Calculated properties

optB88-vdW predicts that Zr substituting for La in orthorhombic LaFeO3 [Pnma] (1 in 8) has a DOS near E$_{F}$ (about ±0.4 eV) of 0.622 states/eV per atom, a spin polarisation in the vicinity of the Fermi level of -53.42 %, a total magnetization of the cell of 30.42 μB and a largest atomic spin magnetic moment of 3.407 μB. HSE06 hybrid DFT gives tetragonal ordered PdGe$_{0.5}$Si$_{0.5}$ [No. 99] (remark: doubtful: it includes the strain energy of another functional's geometry) a formation enthalpy of -0.54 eV atom⁻¹.